First-principles data

Calculations on the reaction [Zn(H₂O)₆]²⁺ + C₈H₄O₄²⁻ ⇌ [Zn(C₈H₄O₄)(H₂O)₅] + H₂O in aqueous solution (ligand, in any protonation state: phthalate) with PBE0-D3(BJ)/SMD//B3LYP-D4 with no outer waters (remark: the same calculation in ωB97M-V/SMD missed its lab check; the method's mean absolute error on like measurements is 8.8 log units) yield a log10 of the binding constant at 25 °C of 11.6.

Calculations on the aqueous equilibrium [Ga(H2O)6]³⁺ + C3H3NS ⇌ [Ga(C3H3NS)(H2O)5]³⁺ + H2O (ligand, in any protonation state: thiazole) with ωB97M-V/SMD//B3LYP-D4 with no outer waters (remark: this method missed its lab check; the method's mean absolute error on like measurements is 8.1 log units) yield a log10 of the binding constant at 25 °C of 2.2 and a standard Gibbs energy of reaction at 25 °C of -12.6 kJ/mol.

With r²SCAN-D4/SMD//B3LYP-D4 with no outer waters, we obtain for the replacement of H₂O in [MoF₄(H₂O)₂] by F⁻ to form [MoF₅(H₂O)]⁻ in aqueous solution (remark: the same calculation in ωB97M-V/SMD missed its lab check; the method's mean absolute error on like measurements is 8.8 log units; a structure keeps a stray imaginary mode) a log10 of the binding constant at 25 °C of 19.7.

Calculations on the aqueous equilibrium [Ce(H2O)9]⁴⁺ + NH3 ⇌ [Ce(NH3)(H2O)8]⁴⁺ + H2O with PBE0-D3(BJ)/SMD//B3LYP-D4 with 12 explicit outer waters (remark: the same calculation in ωB97M-V/SMD missed its lab check; the method's mean absolute error on like measurements is 2.2 log units) yield a log10 of the binding constant at 25 °C of 1.5.

With ωB97M-V/SMD//B3LYP-D4 with 12 explicit outer waters, we obtain for the aqueous-phase ligand substitution [Sr(H₂O)₉]²⁺ + C₆H₄O₂²⁻ → [Sr(C₆H₄O₂)(H₂O)₆] + 3 H₂O (ligand, in any protonation state: catecholate) (remark: this method missed its lab check; the method's mean absolute error on like measurements is 1.8 log units) a log10 of the binding constant at 25 °C of 7.6 and a standard Gibbs energy of reaction at 25 °C of -43.4 kJ/mol.

With LC-ωPBE-D3(BJ)/SMD//B3LYP-D4 with no outer waters, we obtain for the reaction [Hg(H₂O)₆]²⁺ + SO₄²⁻ ⇌ [Hg(SO₄)(H₂O)₅] + H₂O in aqueous solution (ligand, in any protonation state: sulfate) (remark: the same calculation in ωB97M-V/SMD missed its lab check; the method's mean absolute error on like measurements is 8.8 log units) a log10 of the binding constant at 25 °C of 10.2.

With ωB97M-V/SMD//B3LYP-D4 with no outer waters, we obtain for the aqueous equilibrium [Ce(H2O)9]⁴⁺ + Cl⁻ ⇌ [CeCl(H2O)7]³⁺ + 2 H2O (remark: this method missed its lab check; the method's mean absolute error on like measurements is 8.1 log units) a log10 of the binding constant at 25 °C of 9.8 and a standard Gibbs energy of reaction at 25 °C of -55.7 kJ/mol.

Calculations on the reaction of [Y(H₂O)₈]³⁺ with NH₂OH in water to yield [Y(NH₂OH)(H₂O)₇]³⁺ and H₂O (ligand, in any protonation state: hydroxylamine) with LC-ωPBE-D3(BJ)/SMD//B3LYP-D4 with no outer waters (remark: the same calculation in ωB97M-V/SMD missed its lab check; the method's mean absolute error on like measurements is 8.8 log units) yield a log10 of the binding constant at 25 °C of 0.8.